## α-quartz SiO2 (P3221), C on O's site next to P on Si's site, charge +1, spin 1, about C1 symmetry, nucleus: O with 2 Si at 1.60 to 1.62 Å, 2.79 Å from the atom with the most spin
DD-PBE0 on HSE06 geometries results
¹⁷O hyperfine coupling (A$_{xx}$ + A$_{yy}$ + A$_{zz}$)/3: -1.41 MHz
¹⁷O axial hyperfine parameter b with A∥ = a + 2b: -1.90 MHz
quadrupolar coupling constant χ of oxygen-17: -5.38 MHz
spin density integrated over the atom's Voronoi cell: 0.022 electrons

## monoclinic HfO2 (P21/c), Al on Hf's site, charge 0, spin 1/2, about C1 symmetry, nucleus: O with 3 Hf at 2.03 to 2.16 Å, 2.94 Å from the atom with the most spin
r2SCAN on HSE06 geometries results
remark: a lower, rearranged state exists; in a test radical the isotropic part was over 25% off the all-electron value
¹⁷O hyperfine coupling (A$_{xx}$ + A$_{yy}$ + A$_{zz}$)/3: -5.36 MHz
¹⁷O axial hyperfine parameter b with A∥ = a + 2b: -5.46 MHz